formula, space group, case, functional, remark, result
gas-phase dissociation LaMe⁻ → La + CH3⁻, -, -, ωB97M-V//ωB97X-D3(BJ), not checked against measurements; an atom's spin-orbit lowering may be too small, dissociation energy at 0 K 3.15 eV
gaseous LuCl3⁺, -, "doublet, cation of: lutetium trichloride", ωB97X-D3(BJ), -, zero-point energy 0.084 eV
gas-phase reaction [ZnMeCl]2 → 2 ZnMeCl, -, -, CCSD(T)//PBE0-D3(BJ), not checked against measurements, dissociation enthalpy at 298 K 67.0 kJ/mol
"hydroxylated β-Ga2O3(010), with 5.8 terminal OH and 5.8 bridging OH per nm²", -, "reaction OH* + EtSH → SEt* + H2O (surface group's replacement), 1.37 nm² cell", transition-state theory on ωB97M-V//r²SCAN+rVV10, not checked against measurements; the products lie above the transition state, "log10 of the rate of crossing the barrier in s⁻¹ (from the gas at 1 Torr, per free site, 100 °C) 3.3; log10 of the rate of crossing the barrier in s⁻¹ (from the gas at 1 Torr, per free site, 200 °C) 2.7; log10 of the rate of crossing the barrier in s⁻¹ (from the gas at 1 Torr, per free site, 300 °C) 2.3; log10 of the rate of crossing the barrier in s⁻¹ (from the gas at 1 Torr, per free site, 400 °C) 2.1; log10 of the rate constant of crossing the barrier in s⁻¹ (from the adsorbed state, 100 °C) 6.9; log10 of the rate constant of crossing the barrier in s⁻¹ (from the adsorbed state, 200 °C) 8.2"
Mo2Cl10(s), -, "molecular crystal, SG C2/m, 3 f.u./primitive cell", PBE0-D4//rev-vdW-DF2, the same calculation in rev-vdW-DF2 missed its lab check on differences between like compounds; melting and decomposition are ignored; the crystal's vibrations may need more k-points; the crystal's electronic state is unsure, log10 of the vapor pressure in Pa (25 °C) 1.1; log10 of the vapor pressure in Pa (50 °C) 2.1; log10 of the vapor pressure in Pa (100 °C) 3.9; log10 of the vapor pressure in Pa (150 °C) 5.2; sublimation temperature at a vapor pressure of 1 Torr 323 K
gas-phase ion-pair formation e⁻ + CaMe → Ca⁺ + CH3⁻ + e⁻, -, -, B2GP-PLYP-D3(BJ)//ωB97X-D3(BJ), not checked against measurements, thermochemical threshold energy at 0 K 7.43 eV
orthorhombic Ag7Ca2, Cmcm, "relaxed using the r2SCAN functional, b the shortest axis and c the longest", r²SCAN with spin–orbit coupling, -, "product ρλ of resistivity and mean free path (constant mean free path, along a) 17.3 ×10⁻¹⁶ Ω m²; product ρλ of resistivity and mean free path (constant mean free path, along b) 18.3 ×10⁻¹⁶ Ω m²; product ρλ of resistivity and mean free path (constant mean free path, along c) 15.1 ×10⁻¹⁶ Ω m²; product ρλ of resistivity and mean free path (constant mean free path, from the conductivity's mean over directions) 16.8 ×10⁻¹⁶ Ω m²"
a-Ta2O5 with a surface OH coverage of 4.7 per nm², -, "reaction RuCp2 → Ru(C5H5)* + C5H5* (RuCp2 = bis(cyclopentadienyl)ruthenium), 1.27 nm² periodic slab, gas held at 10 Pa", transition-state theory on optB88-vdW//r²SCAN+rVV10, "r2SCAN+rVV10 missed its lab check on sticking probabilities; one patch of a glass that a learned potential made; the product can fall back, so it assumes a further step that takes 1 s; the saddle may be that of another motion; the slab has a lower form; with estimated vibrations", "log10 of the net rate per site in s⁻¹, ignoring competing reactions (150 °C) -24.3; log10 of the net rate per site in s⁻¹, ignoring competing reactions (250 °C) -21.8; log10 of the net rate per site in s⁻¹, ignoring competing reactions (350 °C) -20.5; log10 of the net rate per site in s⁻¹, ignoring competing reactions (450 °C) -19.5"
"Ru(0001), with a full layer of H in fcc hollows", -, "O atom (bonded to 3 Ru of the surface; accepting an H bond from O) of reacted O3 (split into H2O2 (with H2 from the slab, on Ru) and O (on Ru)), coverage 0.99 per nm²", RPBE ΔSCF on r²SCAN+rVV10 geometries, not checked against measurements; other products may be lower, "core-level O 1s binding-energy shift (relative to O bonded to O in gaseous O3, after adding the adsorbate-free surface's work function) -6.80 eV"
monoclinic P21/c Hf0.75Zr0.25O2 with 6.25% cation-site Ga doping and 1.56% of O sites vacant for charge compensation, -, "stress-free, Hf23Zr7Ga2O63 SQS supercell, one configuration", HSE06 hybrid DFT, -, mean static permittivity (at fixed strain) 17.4; lowest principal static permittivity (at fixed strain) 15.0; middle principal static permittivity (at fixed strain) 17.9; highest principal static permittivity (at fixed strain) 19.4
bare monoclinic WO3(001), -, "ordered monolayer of the carboxylic acid C7H6O2 (R-COOH → RCOO* + H*, R = phenyl, H* on a surface anion), 3.69 molecules per nm², 2 per cell", optB88-vdW on rev-vdW-DF2 geometries, "not checked against measurements; protons moved, so the layer isn't quite the equation's product", "reaction energy per molecule (from the uncoated surface and the gas, negative if favourable) -1.77 eV"
pseudomorphic Fe/Au(100), -, -, rev-vdW-DF2, the same calculation in r2SCAN+rVV10 missed its lab check on wetting, "energy per atom to add monolayer 1 from the unstrained bulk metal (negative if it wets) 1.14 eV; energy per atom to add monolayer 2 from the unstrained bulk metal -0.08 eV; energy per atom to add monolayer 3 from the unstrained bulk metal 0.03 eV; change in surface energy from the first monolayer, against the bulk metal 2.13 J/m²; binding energy per atom of the first monolayer against free atoms (positive if bound) 3.90 eV; energy per atom to bury the first monolayer under the substrate's top layer -0.87 eV"